DFT results

Task: estimate the GFN1-xTB (tight binding) result for monoclinic Ni4GeSi3 in Pm (remark: doubtful: it relaxed to a cell whose proportions differ from the given one's by over 8%).
Answer: bulk modulus 91 GPa

Q: What does PET-OMat-S (machine-learned potential) give for hexagonal Tl in P63/mmc?
A: The bulk modulus is 28 GPa.
Experiment gives it a bulk modulus of 35.9 GPa (300 K).

Task: estimate the EAM (force field) result for B2 AlCo.
Answer: bulk modulus 131 GPa
Experimentally, it has a bulk modulus of 162 GPa (CsCl type).

Task: estimate the RPBE result for Ti2SiGe in C2/m.
Answer: bulk modulus 114 GPa